DFT results

crystal	symmetry	theory	calculated bandgap [eV]
HgZn$_{2}$SeTe$_{2}$	Imm2, no. 44	GGA-PBEsol	0.20